First-principles data

At the r2SCAN with semicore states level, a Zn atom (bonded to 4 O at 1.95 to 2.03 Å) in amorphous Ga-Zn oxide (Ga:Zn = 1:5) (defect-free, quenched sample 2) (remark: such values missed their lab check; a learned potential made the glass) shows a QCC C_Q for Zn-67 of -12.2 MHz.